Computed values

LaFClI (space group R3m), -1.5% biaxial strain in the (0001) plane
functional: r2SCAN+D3(BJ)
strain energy E_s: 5.185 meV per atom
avg. in-plane stress (+ = tension): -2.047 GPa

Mg1 N1 O1 Y1 (space group Pmc21)
functional: r2SCAN
frequency of the lowest Γ-point optical mode (negative values denote imaginary frequencies): 111.0 cm⁻¹
mean electronic dielectric constant ε_∞: 4.568
polarization-averaged long-wavelength refractive index: 2.137

Se (selenium) (space group P3221)
functional: r2SCAN+D3(BJ)
theoretical smallest direct gap: 1.409 eV
lab value: Se (β, P21/c): band gap 1.74 eV

Ag2 Y1 Zn2 (space group I4/mmm), under biaxial strain of -2.4% in the (110) plane
functional: r2SCAN
volume per atom: 18.7 Å^3/atom

Mg1 Rh5 (space group P-62m)
functional: N12
volume per atom: 14.0 Å^3/atom

Ni1 O4 Pt1 (space group P2/m)
functional: M06-SX
theoretical bandgap energy: 2.22 eV

PtPd2 (space group Cmcm)
functional: HSE06
volume per atom: 14.9 Å^3/atom

Ba2 Sr1 Y1 (space group Pmmm)
functional: PBEsol
ν (Hill average): 0.229
longitudinal acoustic velocity (polycrystalline average): 2.666 km/s
transverse acoustic velocity v_T in polycrystalline form: 1.581 km/s
Debye temperature from elastic wave velocities: 145.8 K

wurtzite cadmium selenide (space group P63mc), -2.25% uniaxial deformation along [11-20]
functional: mBJ
theoretical smallest direct gap: 1.884 eV
lab value: unstrained CdSe (hexagonal, P63mc): band gap 1.7 eV

ordered Cd0.75Hg0.25Se (space group Pm-3m)
functional: vdW-DF-cx
remark: doubtful: the cell and its end members may not have kept one structure
ΔE_mix vs. Fm-3m CdSe and Fm-3m HgSe: 3.027 meV per atom

Ag1 Ti4 Zn1 Zr6 (space group I4/mmm)
functional: HISS
volume per atom: 20.2 Å^3/atom

ordered Hg0.25Zn0.75Se0.5Te0.5 (space group P3m1), ε = +3% along [11-20], all other strain components zero
functional: BLYP
theoretical bandgap energy: 0.00 eV

ordered Ba0.5Sr0.5Ga2O4 (space group P-31m)
functional: evGW@r2SCAN
theoretical bandgap energy: 5.80 eV

Pt3 S5 Te1 (space group Cm), +1.5% uniaxial deformation along [010]
functional: r2SCAN+D3(BJ)
d_max from Pt to its first coordination shell: 2.633 Å
average lateral strain: -0.838 %

Ba1 Sb2 Sr2 (space group P-3m1)
functional: HSE06
theoretical bandgap energy: 0.87 eV

Ti2HgI3Br (space group Cm)
functional: r2SCAN
maximum phonon frequency at Γ (simulation cell): 282.7 cm⁻¹
ΔE_mix vs. C2/m Ti2HgBr4 and C2/m Ti2HgI4: 9.631 meV per atom